formula	case	method	remark	result
amorphous In-Ga-Zn-O (In:Ga:Zn = 1:3:6)	O atom (bonded to 2 Ga and 1 Zn at 1.83 to 1.99 Å), defect-free, quenched sample 7	r²SCAN with semicore states	such values missed their lab check; a learned potential made the glass	¹⁷O QCC (C_Q) 5.38 MHz
amorphous Ga-Zn oxide (Ga:Zn = 5:1)	O atom (bonded to 3 Ga; to 2 Ga and 1 Zn without the defect; 3.24 Å from the defect) at an O vacancy (charge +2; the missing O was bonded to 3 Ga; nearest metals Ga at 2.1 Å, Ga at 2.6 Å, Ga at 2.7 Å, Ga at 2.9 Å and Ga at 3.8 Å)	r²SCAN	such values missed their lab check; a learned potential made the glass; includes a lasting rearrangement of the glass	¹⁷O QCC (C_Q) 6.08 MHz; quadrupole asymmetry parameter η 0.04
amorphous indium gallium oxide with an atomic In:Ga ratio of 1:2	O atom (bonded to 1 In and 2 Ga; 3.78 Å from the defect) at an O vacancy (charge 0; the missing O was bonded to 1 In and 2 Ga; nearest metals Ga at 1.7 Å, In at 1.8 Å, Ga at 2.4 Å, Ga at 3.4 Å and Ga at 3.4 Å)	r²SCAN	such values missed their lab check; a learned potential made the glass; it may ionize in a larger cell	¹⁷O QCC (C_Q) 4.96 MHz; quadrupole asymmetry parameter η 0.37
amorphous In2O3	O atom (bonded to 3 In at 2.07 to 2.11 Å) (the higher in coupling of 2 such), defect-free, quenched sample 7	LAK on r²SCAN geometries	such values missed their lab check; a learned potential made the glass	¹⁷O QCC (C_Q) 4.38 MHz
amorphous In-Ga-Zn-O (In:Ga:Zn = 5:1:3)	O atom (bonded to 1 In and 2 Zn; to 1 In and 3 Zn without the defect; 3.22 Å from the defect) at an O vacancy with one H 3.8 Å away (charge -1; as H on metal; the missing O was bonded to 1 Ga and 2 Zn; the metals nearest to the vacant site are In at 1.6 Å, In at 1.8 Å, Zn at 1.9 Å, Zn at 3.5 Å and In at 3.6 Å)	LAK on r²SCAN geometries	such values missed their lab check; a learned potential made the glass; it may ionize in a larger cell; metals trap two of the electrons, and in HSE06 such forms are almost never as stable as charge +1; the sign means little, as η is near 1	¹⁷O QCC (C_Q) 4.17 MHz
amorphous InGaZnO4 of low density (5.24 g/cm³)	O atom (bonded to 4 In; 3.55 Å from the defect) at an O vacancy with one H 4.2 Å away (charge -1; as H on metal; the missing O was bonded to 2 In and 1 Zn; the metals nearest to the vacant site are In at 1.6 Å, In at 1.8 Å, Zn at 2.2 Å, Zn at 2.6 Å and In at 3.4 Å)	HSE06 on r²SCAN geometries	such values missed their lab check; a learned potential made the glass; metals trap two of the electrons, and in HSE06 such forms are almost never as stable as charge +1	¹⁷O QCC (C_Q) 2.64 MHz
amorphous In-Ga-Zn-O (In:Ga:Zn = 2:1:3)	O atom (bonded to 2 In and 2 Zn; 3.13 Å from the defect) at an O vacancy (charge +2; the missing O was bonded to 2 In and 2 Zn; nearest metals Zn at 1.8 Å, In at 2.6 Å, Zn at 2.6 Å, In at 2.7 Å and In at 3.4 Å)	r²SCAN	such values missed their lab check; a learned potential made the glass; includes a lasting rearrangement of the glass	¹⁷O QCC (C_Q) -1.59 MHz; quadrupole asymmetry parameter η 0.33
amorphous In-Ga-Zn-O (In:Ga:Zn = 1:4:1)	O atom (bonded to 3 Ga; 2.56 Å from the defect) at an O vacancy holding one H (charge +1; as H on metal; the missing O was bonded to 1 In, 1 Ga and 1 Zn; nearest metals Ga at 2.1 Å, Zn at 2.1 Å, In at 2.7 Å, Ga at 2.7 Å and Zn at 3.1 Å)	LAK on r²SCAN geometries	such values missed their lab check; a learned potential made the glass	¹⁷O QCC (C_Q) 3.93 MHz
amorphous indium zinc oxide with an atomic In:Zn ratio of 2:1	O atom (bonded to 3 In and 1 Zn; 2.85 Å from the defect) at an O vacancy holding two H (charge +2; as one H on metal and a hydroxyl; the missing O was bonded to 2 In and 2 Zn; nearest metals Zn at 2.2 Å, In at 2.2 Å, Zn at 2.3 Å, In at 2.6 Å and In at 2.9 Å)	r²SCAN	such values missed their lab check; a learned potential made the glass; includes a lasting rearrangement of the glass	¹⁷O QCC (C_Q) -3.84 MHz; quadrupole asymmetry parameter η 0.66
amorphous gallium zinc oxide with an atomic Ga:Zn ratio of 1:1	O atom (bonded to 2 Ga and 1 Zn; 2.58 Å from the defect) at an O vacancy holding two H (charge 0; as two H on metals; the missing O was bonded to 2 Ga and 1 Zn; nearest metals Ga at 1.7 Å, Ga at 2.0 Å, Zn at 2.4 Å, Zn at 3.0 Å and Zn at 3.3 Å)	LAK on r²SCAN geometries	such values missed their lab check; a learned potential made the glass	¹⁷O QCC (C_Q) 4.04 MHz
amorphous gallium zinc oxide with an atomic Ga:Zn ratio of 1:5	O atom (bonded to 1 Ga and 3 Zn; 2.56 Å from the defect) at an O vacancy holding two H (charge +2; as one H on metal and a hydroxyl; the missing O was bonded to 1 Ga and 3 Zn; nearest metals Ga at 1.7 Å, Zn at 2.1 Å, Zn at 2.1 Å, Zn at 2.3 Å and Zn at 3.4 Å)	HSE06 on r²SCAN geometries	such values missed their lab check; a learned potential made the glass	¹⁷O QCC (C_Q) -2.88 MHz
amorphous Ga-Zn oxide (Ga:Zn = 2:1)	O atom (bonded to 2 Ga and 1 Zn; 3.35 Å from the defect) at interstitial H (charge +1; as a hydroxyl; nearest metals Zn at 2.4 Å, Ga at 2.4 Å, Ga at 2.6 Å, Zn at 2.6 Å and Ga at 2.8 Å)	r²SCAN	such values missed their lab check; a learned potential made the glass; includes a lasting rearrangement of the glass	¹⁷O QCC (C_Q) 5.40 MHz; quadrupole asymmetry parameter η 0.21
amorphous In-Ga-Zn oxide (In:Ga:Zn = 4:1:1)	O atom (bonded to 4 In; 3.06 Å from the defect) at an O vacancy holding one H (charge -1; as H on metal; the missing O was bonded to 4 In; nearest metals In at 1.6 Å, In at 2.0 Å, In at 2.3 Å, In at 2.7 Å and In at 3.8 Å)	LAK on r²SCAN geometries	such values missed their lab check; a learned potential made the glass; it may ionize in a larger cell; metals trap two of the electrons, and in HSE06 such forms are almost never as stable as charge +1	¹⁷O QCC (C_Q) 1.95 MHz
amorphous indium zinc oxide with an atomic In:Zn ratio of 1:1	O atom (bonded to 2 In and 2 Zn; 3.61 Å from the defect) at interstitial H (charge -1; as H on metal; nearest metals Zn at 1.6 Å, Zn at 1.7 Å, In at 3.3 Å, Zn at 3.5 Å and In at 3.6 Å)	r²SCAN	such values missed their lab check; a learned potential made the glass; usually not the lowest form at this charge	¹⁷O QCC (C_Q) -3.01 MHz; quadrupole asymmetry parameter η 0.59
amorphous In-Zn oxide (In:Zn = 5:1)	O atom (bonded to 2 In and 2 Zn; 3.35 Å from the defect) at an O vacancy (charge +2; the missing O was bonded to 2 In and 2 Zn; nearest metals Zn at 2.3 Å, In at 2.4 Å, In at 2.4 Å, Zn at 2.7 Å and In at 3.8 Å)	LAK on r²SCAN geometries	such values missed their lab check; a learned potential made the glass	¹⁷O QCC (C_Q) -2.05 MHz
amorphous In-Ga oxide (In:Ga = 3:1)	O atom (bonded to 2 In and 1 Ga; 3.11 Å from the defect) at an O vacancy (charge 0; the missing O was bonded to 3 In and 1 Ga; nearest metals Ga at 1.6 Å, In at 2.0 Å, In at 2.3 Å, In at 2.7 Å and Ga at 3.4 Å)	r²SCAN	such values missed their lab check; a learned potential made the glass; it may ionize in a larger cell	¹⁷O QCC (C_Q) 4.02 MHz; quadrupole asymmetry parameter η 0.32
amorphous indium gallium oxide with an atomic In:Ga ratio of 2:1	O atom (bonded to 4 In; 3.26 Å from the defect) at interstitial H (charge +1; as a hydroxyl; nearest metals In at 2.5 Å, In at 2.6 Å, In at 2.8 Å, Ga at 2.9 Å and In at 3.0 Å)	r²SCAN	such values missed their lab check; a learned potential made the glass; includes a lasting rearrangement of the glass	¹⁷O QCC (C_Q) 1.32 MHz; quadrupole asymmetry parameter η 0.75
amorphous Ga-Zn oxide (Ga:Zn = 1:2)	O atom (bonded to 1 Ga and 3 Zn at 1.89 to 2.01 Å), defect-free, quenched sample 5	r²SCAN with semicore states	such values missed their lab check; a learned potential made the glass	¹⁷O QCC (C_Q) -2.31 MHz
amorphous In-Ga-Zn-O (In:Ga:Zn = 2:3:1)	O atom (bonded to 1 In, 1 Ga and 2 Zn at 1.89 to 2.15 Å), defect-free, quenched sample 8	LAK on r²SCAN geometries	such values missed their lab check; a learned potential made the glass	¹⁷O QCC (C_Q) -2.39 MHz
amorphous indium gallium oxide with an atomic In:Ga ratio of 1:5	O atom (bonded to 1 In and 2 Ga; 3.09 Å from the defect) at an O vacancy holding two H (charge 0; as two H on metals; the missing O was bonded to 3 Ga; nearest metals Ga at 1.9 Å, Ga at 1.9 Å, Ga at 2.1 Å, Ga at 3.1 Å and Ga at 3.6 Å)	HSE06 on r²SCAN geometries	such values missed their lab check; a learned potential made the glass	¹⁷O QCC (C_Q) 4.85 MHz
amorphous indium zinc oxide with an atomic In:Zn ratio of 1:2	O atom (bonded to 1 In and 3 Zn; 2.98 Å from the defect) at an O vacancy holding two H (charge 0; as two H on metals; the missing O was bonded to 2 In and 2 Zn; nearest metals Zn at 1.9 Å, In at 2.4 Å, Zn at 2.6 Å, In at 2.8 Å and Zn at 3.0 Å)	LAK on r²SCAN geometries	such values missed their lab check; a learned potential made the glass	¹⁷O QCC (C_Q) -3.23 MHz
amorphous In-Ga-Zn-O (In:Ga:Zn = 3:1:2)	O atom (bonded to 3 Ga; 2.86 Å from the defect) at interstitial H (charge -1; as a hydroxyl; nearest metals Ga at 2.3 Å, Zn at 2.6 Å, In at 2.7 Å, Ga at 2.8 Å and In at 2.8 Å)	HSE06 on r²SCAN geometries	such values missed their lab check; a learned potential made the glass; it may ionize in a larger cell; metals trap two of the electrons, and in HSE06 such forms are almost never as stable as charge +1	¹⁷O QCC (C_Q) 6.74 MHz
amorphous In-Ga-Zn oxide (In:Ga:Zn = 5:1:6)	O atom (bonded to 2 In and 2 Zn; to 1 In and 3 Zn without the defect; 2.64 Å from the defect) at an O vacancy holding two H (charge +2; as one H on metal and a hydroxyl; the missing O was bonded to 1 In and 2 Zn; nearest metals Zn at 1.9 Å, Zn at 2.0 Å, In at 2.2 Å, Zn at 2.7 Å and Zn at 3.1 Å)	HSE06 on r²SCAN geometries	such values missed their lab check; a learned potential made the glass	¹⁷O QCC (C_Q) 1.55 MHz
amorphous In-Ga-Zn oxide (In:Ga:Zn = 3:2:1)	O atom (bonded to 2 In and 2 Ga at 1.92 to 2.30 Å), defect-free, quenched sample 8	LAK on r²SCAN geometries	such values missed their lab check; a learned potential made the glass	¹⁷O QCC (C_Q) 3.24 MHz
amorphous In-Zn oxide (In:Zn = 1:5)	O atom (bonded to 2 In and 2 Zn at 1.97 to 2.22 Å), defect-free, quenched sample 3	LAK on r²SCAN geometries	such values missed their lab check; a learned potential made the glass	¹⁷O QCC (C_Q) 3.01 MHz
Ga2O3 in the amorphous phase	O atom (neighbours Ga at 1.85 Å (which has 4 O), Ga at 1.89 Å (4 O), Ga at 2.07 Å (5 O); 2.68 Å from the defect) at interstitial H (charge -1; as H on metal; nearest metals Ga at 1.6 Å, Ga at 2.3 Å, Ga at 3.0 Å, Ga at 3.1 Å and Ga at 3.2 Å)	LAK on r²SCAN geometries	such values missed their lab check; a learned potential made the glass; usually not the lowest form at this charge	¹⁷O QCC (C_Q) 5.32 MHz; quadrupole asymmetry parameter η 0.36
amorphous In-Ga-Zn oxide (In:Ga:Zn = 1:1:2)	O atom (bonded to 3 In and 1 Zn at 1.95 to 2.23 Å), defect-free, quenched sample 8	r²SCAN with semicore states	such values missed their lab check; a learned potential made the glass	¹⁷O QCC (C_Q) -1.75 MHz
amorphous In-Ga-Zn-O (In:Ga:Zn = 3:1:1)	O atom (bonded to 4 In; 2.32 Å from the defect) at an O vacancy holding one H (charge +1; as H on metal; the missing O was bonded to 4 In; nearest metals In at 2.1 Å, In at 2.3 Å, In at 2.3 Å, In at 2.5 Å and In at 3.1 Å)	LAK on r²SCAN geometries	such values missed their lab check; a learned potential made the glass	¹⁷O QCC (C_Q) 1.27 MHz